DFT results

orthorhombic In2 Mg1 N4 Sn1 (110) (Pmn21, #31) by r²SCAN => γ_surf 1.47 J/m2